Computed values

Mg3Cd2S3Se2 (space group No. 44) was studied in PET-MAD-S 1.6+D3(BJ) (machine-learned potential), where its volume per atom equals 24.6 Å³/atom.
Ga4B3As7 (space group R3m) (+2% biaxial strain in the (0001) plane) was studied in DFT-PBEsol, where its energy relative to the unstrained structure equals 8.493 meV per atom and its mean in-plane normal stress in the tension-positive convention equals 3.535 GPa.